Calculated properties

With RPBE on r2SCAN geometries, we obtain for Ru solute in OsAl (space group Pm-3m) (rich limits set by the pure elements or spontaneous vacancies, ignoring other compounds) (remark: the same calculation in r2SCAN missed its lab check; this route is in doubt) an activation energy for Os-vacancy-mediated diffusion at equilibrium under Os-rich conditions, referenced to the most stable site of 3.94 eV, a Q (V_Al mechanism, equilibrium, Os-rich, from the most stable site) of 7.14 eV, a Q (V_Os mechanism, equilibrium, Al-rich, from the most stable site) of 3.22 eV and an activation energy for Al-vacancy-mediated diffusion at equilibrium under Al-rich conditions, referenced to the most stable site of 9.31 eV.